Calculated properties

Q: What does harmonic transition-state theory on optB88-vdW//rev-vdW-DF2 give for the reaction Ru(acac)3* → Ru(acac)2* + acac* on Ru(0001) precovered with 12.6 Si per nm² (1.59 nm² cell, acac: acetylacetonate) (remark: the same calculation in rev-vdW-DF2 missed its lab check on clean surfaces' barriers; the layer has a lower arrangement that the search missed; the search may have missed a lower arrangement of the layer; the path may rise further; only an estimate, as no saddle converged; may be too fast, as any rise to the separated fragments isn't counted)?
A: The log10 of the reaction probability per collision from the gas (300 °C) is -3.1.

Task: estimate the harmonic transition-state theory on r²SCAN+rVV10//rev-vdW-DF2 result for the CH3OH* → CH3O* + H* step on the (111) facet of Ir precovered with 1.9 hfac per nm² (1.61 nm² cell, hfac: hexafluoroacetylacetonate) (remark: the same calculation in rev-vdW-DF2 missed its lab check on clean surfaces' barriers; the barrier may be too high, as the path starts above the reactants' lowest state; any barrier to entering the layer is left out).
Answer: log10 of the reaction probability per collision from the gas (300 °C, if the layer doesn't block it) -2.2

Task: estimate the harmonic transition-state theory on RPBE//rev-vdW-DF2 result for BH3* → BH2* + H* on Mo(110) already carrying 2.7 × 10¹⁴ N(CH3)2/cm² (supercell area of 1.12 nm²) (remark: any barrier to entering the layer is left out).
Answer: log10 of the reaction probability per collision from the gas (300 °C, if the layer doesn't block it) 0.0

Task: estimate the harmonic transition-state theory on r²SCAN+rVV10//rev-vdW-DF2 result for the SiI3N(C(CH3)(NCH3))(CH3)* → Me-amd* + SiI3* step on NiSi(010) (Ni/Si termination, axes b < a < c) (Me-amd: N,N'-dimethylacetamidinate) (remark: the same calculation in rev-vdW-DF2 missed its lab check on barriers; the path may rise further; only an estimate, as no saddle converged; further bonds break past the saddle).
Answer: log10 of the reaction probability per collision from the gas (300 °C) 0.0

Q: What does harmonic transition-state theory on rev-vdW-DF2 give for the dissociation RuO4* → RuO3* + O* on the mixed Ru/Si-terminated RuSi(110) surface (CsCl structure) precovered with 7.2 CH3 per nm² (supercell area of 0.97 nm²) (remark: this method missed its lab check on clean surfaces' barriers; the surface itself rearranges; no saddle, and the path may rise further; may be too fast, as any rise to the separated fragments isn't counted)?
A: The log10 of the reaction probability per collision from the gas (300 °C, if the layer doesn't block it) is 0.0.

Q: What does harmonic transition-state theory on rev-vdW-DF2 give for the reaction Pt(CH3)3(Cp)* → Pt(CH3)2(Cp)* + CH3* on Si-terminated PtSi(011) (axes b < a < c) precovered with 2.5 H per nm² (supercell area of 1.58 nm²) (remark: this method missed its lab check on clean surfaces' barriers; any barrier to entering the layer is left out; only an estimate, as no saddle converged; may be too fast, as any rise to the separated fragments isn't counted)?
A: The log10 of the reaction probability per collision from the gas (300 °C, if the layer doesn't block it) is -2.5.

Task: estimate the harmonic transition-state theory on optB88-vdW//rev-vdW-DF2 result for the reaction Rh(acac)(cod)* → Rh(CH3C(O)CHC(CH2)O)(cod)* + H* on Rh(211) precovered with 7.9 O per nm² (1.78 nm² cell, acac: acetylacetonate, cod: 1,5-cyclooctadiene) (remark: the same calculation in rev-vdW-DF2 missed its lab check on clean surfaces' barriers; may be too fast, as any rise to the separated fragments isn't counted).
Answer: log10 of the reaction probability per collision from the gas (300 °C, if the layer doesn't block it) -1.4

Q: What does harmonic transition-state theory on r²SCAN+rVV10//rev-vdW-DF2 give for the surface reaction CH3CCH(ads) → CH3CC(ads) + H(ads) on Al/Ni-terminated NiAl(110) initially covered with Al(CH3) at 5.3 per nm² (supercell area of 0.94 nm²) (remark: the same calculation in rev-vdW-DF2 missed its lab check on clean surfaces' barriers; the layer rearranges into a higher form than its reference, and a lower one may exist; any barrier to entering the layer is left out)?
A: The log10 of the reaction probability per collision from the gas (300 °C, if the layer doesn't block it) is -0.1.

Task: estimate the harmonic transition-state theory on rev-vdW-DF2 result for the reaction W(CH3)6* → W(CH2)(CH3)5* + H* on Si-terminated tetragonal WSi2(112) precovered with 14.5 Si per nm² (1.24 nm² cell) (remark: this method missed its lab check on clean surfaces' barriers; the search may have missed a lower arrangement of the layer; a lower path, on which other bonds change too, may exist; the barrier may be too low, as DFT didn't follow the whole path; may be too fast, as any rise to the separated fragments isn't counted).
Answer: log10 of the reaction probability per collision from the gas (300 °C) -14.5

Q: What does harmonic transition-state theory on RPBE//rev-vdW-DF2 give for the reaction Cu(iPr-amd)* → Cu* + iPr-amd* on Al-terminated θ-CuAl2(001) precovered with 2.7 CH3CH(CH2)CH3 per nm² (1.83 nm² cell, iPr-amd: N,N'-diisopropylacetamidinate) (remark: the surface itself rearranges; counts from the reactant's rearranged layer; the search may have missed a lower arrangement of the layer; may be too fast, as any rise to the separated fragments isn't counted)?
A: The log10 of the reaction probability per collision from the gas (300 °C, if the layer doesn't block it) is -2.1.

Task: estimate the harmonic transition-state theory on optB88-vdW//rev-vdW-DF2 result for the Si2H6* → SiH3SiH2* + H* step on Si-terminated CoSi2(111) at a PF3 precoverage of 1.8 nm⁻² (supercell area of 1.12 nm²) (remark: the same calculation in rev-vdW-DF2 missed its lab check on clean surfaces' barriers; the barrier may be far too high, as the top wasn't joined to the reactant; any barrier to entering the layer is left out; no saddle, as the path falls straight to the products).
Answer: log10 of the reaction probability per collision from the gas (300 °C, if the layer doesn't block it) -2.5

Task: estimate the harmonic transition-state theory on optB88-vdW//rev-vdW-DF2 result for the reaction Mo(N(CH3)2)4* → Mo(N(CH3)2)3* + N(CH3)2* on Si-terminated tetragonal MoSi2(112) precovered with 4.8 H per nm² (supercell area of 1.65 nm²) (remark: the same calculation in rev-vdW-DF2 missed its lab check on clean surfaces' barriers; the saddle has no imaginary mode on a rigid slab; the surface itself rearranges; any barrier to entering the layer is left out; may be too fast, as any rise to the separated fragments isn't counted).
Answer: log10 of the reaction probability per collision from the gas (300 °C, if the layer doesn't block it) 0.0